Calculated properties

At the PBEsol level, a 2D sheet of Sn2Ge2SeS7 shows an energy of mixing from SnGeSe4 and SnGeS4 as such sheets of 0.633 meV/atom.